ZrHf2TeS4Se (Cm, #8) by r2SCAN+D3(BJ) -> formation energy referenced to the Cm phases of Hf2ZrS5Se and Hf2ZrTe5Se 6.785 meV/atom